compound & system & functional & remark & result \\
\hline
GaAs:Te (F-43m, [Te] = 1.4×10²¹ cm⁻³, 6.25% of the As sublattice) & without spin-orbit coupling, periodic arrangement of neutral dopant atoms, undoped bulk r2SCAN cell dimensions & HSE06 on r²SCAN geometries & this method missed its lab check & rise of the absorption edge (undoped host with as many electrons in rigid bands) 0.907 eV; optical effective mass (undoped host with as many electrons in rigid bands) 0.235 m_e; unscreened plasma energy (undoped host with as many electrons in rigid bands) 2.84 eV \\
SiCl4 on the pristine bixbyite In2O3 (111) surface & intact molecule, surface coverage 0.56 nm^-2 & rev-vdW-DF2//r²SCAN+rVV10 & not checked against measurements; at best metastable, as a reacted form is lower in r2SCAN+rVV10 & adsorption energy (negative if bound) -0.53 eV \\
CH3CNHCH* on Rh(111) & - & rev-vdW-DF2 & - & net Bader charge on the adsorbate -0.06 e; work function change on adsorption (one adsorbate per 1.01 nm²) -1.21 eV; highest harmonic wavenumber of the adsorbate 3332 cm-1 \\
hydroxylated monoclinic HfO2(-111), with 2.3 terminal OH and 2.3 bridging OH per nm² & surface Hf atom (bonded to 6 O, and to O of the adsorbate; 1.8 Å below the adsorbate-free surface's top heavy atom; one of 2 alike) beside reacted acetic acid (split into C2H3O2 (on Hf) and H (on O)), coverage 0.76 per nm² & r²SCAN ΔSCF on r²SCAN+rVV10 geometries & its lab check passed, but had no case like this; other products may be lower; less sure for a transition metal in a compound & core-level Hf 4f7/2 binding-energy shift (relative to the substrate's own line) 0.12 eV; initial-state part of the Hf 4f7/2 shift (relative to the substrate's own line) 0.05 eV; final-state (screening) part of the Hf 4f7/2 shift (relative to the substrate's own line) 0.07 eV \\